First-principles data

TASK on r2SCAN geometries run on MgZnO2 (Pmc21) with Nb on 6.25% of the Zn sites (1.3×10²¹ cm⁻³), ordered alloy, periodic array of neutral dopants, at the undoped r2SCAN lattice, no spin-orbit coupling (remark: not checked against measurements) finished: minority-channel Nb d-level centroid in the conduction band, E − E_VBM = 6.46 eV, E − E_V at the bottom of the minority-spin Nb d conduction-band level = 6.16 eV, E_top(Nb d, minority spin, in CB) − E_VBM = 7.57 eV, filling fraction of the minority-spin Nb d level resonant with the conduction band = 0.0 %, share on Nb of the minority-spin Nb d level in the conduction band = 62 %